{"compound": "Ni2BiS", "space_group": "Pmma", "method": "r2SCAN+rVV10", "electrons per atom (filled shells, Ni 3d)": 8.9, "band centre from the Fermi level (filled shells, Ni 3d) [eV]": -2.21, "electrons per atom (filled shells, Bi 6s)": 1.9, "band centre from the Fermi level (filled shells, Bi 6s) [eV]": -11.35, "electrons per atom (filled shells, Bi 6p)": 3.1, "band centre from the Fermi level (filled shells, Bi 6p) [eV]": -3.61}
{"compound": "MnAlO(PO4)", "space_group": "P2_1/c, No. 14", "method": "r2SCAN+U", "volume [Å³/atom]": 13.1}
{"compound": "Y4CO3", "space_group": "P2/c", "method": "r²SCAN", "unscreened plasma energy of free electrons [eV]": 4.95, "least unscreened plasma energy over polarisations [eV]": 4.42, "lowest plasmon [eV]": 2.30, "width of clear window above plasmon [eV]": 0.09, "plasmonic quality −ε1/ε2 at 633 nm": 3.2, "sunlight absorbed by an opaque piece [%]": 34}
{"compound": "LiPaPd2As2 (lithium protactinium palladium arsenide)", "space_group": "P-3m1, No. 164", "method": "r²SCAN", "hole mass (in the ab plane) [m_e]": 1.4, "hole mass (along c) [m_e]": 2.2}
{"compound": "Hf-Ni-Pt compound Hf5Ni2Pt", "space_group": "Ibam, No. 72", "method": "r²SCAN", "mean Bader basin volume (Hf) [Å³]": 15.8, "mean Bader basin volume (Ni) [Å³]": 18.8, "mean Bader basin volume (Pt) [Å³]": 28.9}
{"compound": "SrLaTe2 (strontium lanthanum telluride)", "space_group": "P-3m1, No. 164", "method": "r2SCAN+rVV10", "volume [Å³/atom]": 35.2}
{"compound": "Ir-Pd-Zn-In compound IrPdZnIn", "space_group": "F-43m, No. 216", "method": "r²SCAN", "wavelength (dip in reflectance) [nm]": 650, "reflectance (dip in reflectance) [%]": 55}
{"compound": "Ti2Ge (titanium germanide)", "space_group": "P6_3/mmc, No. 194", "method": "r²SCAN", "plasma frequency [eV]": 0.64, "rms Fermi velocity [×10⁵ m/s]": 2.10, "resistivity times mean free path [×10⁻¹⁶ Ω m²]": 271, "lowest plasma frequency [eV]": 0.58, "highest plasma frequency [eV]": 0.75, "resistivity times mean free path along best axis [×10⁻¹⁶ Ω m²]": 211}
{"compound": "C10H12ClN3O", "space_group": "P-1, No. 2", "method": "r2SCAN+rVV10 shifted to the HSE06 gap", "refractive index at 589 nm (at 21° from a)": 1.54, "refractive index at 589 nm (nearly perpendicular to the ac plane)": 1.91, "refractive index at 589 nm (at 39° from c)": 1.97}
{"compound": "β-dimagnesium diphosphate", "method": "HSE06", "theoretical band gap [eV]": 7.50}
{"compound": "BaZrTe3 (barium zirconium telluride)", "space_group": "Pnma, No. 62", "method": "r2SCAN+rVV10", "bulk modulus [GPa]": 38}
{"compound": "Y8SiBi3Te4", "space_group": "R-3m, No. 166", "method": "r2SCAN+rVV10", "electrons per atom (filled shells, Y 4d)": 2.1, "electrons per atom (filled shells, Si 3p)": 3.3, "band centre from the Fermi level (filled shells, Si 3p) [eV]": -2.10, "electrons per atom (filled shells, Bi 6s)": 1.6, "band centre from the Fermi level (filled shells, Bi 6s) [eV]": -11.46, "electrons per atom (filled shells, Bi 6p)": 3.9}
{"compound": "ScZr3P4", "space_group": "P2/c", "method": "r²SCAN", "elastic constant (C46) [GPa]": 37.9}
{"compound": "ordered NiGa0.2Al0.8", "space_group": "P4/mmm, No. 123", "method": "r²SCAN", "reflectance (450 nm) [%]": 47, "reflectance (550 nm) [%]": 37, "reflectance (633 nm) [%]": 31, "reflectance (650 nm) [%]": 33}
{"compound": "MgPtSc2O6", "space_group": "R-3", "method": "r²SCAN", "volume [Å³/atom]": 11.4}
{"compound": "PdInGa", "space_group": "Pnma", "method": "r²SCAN", "volume [Å³/atom]": 17.8}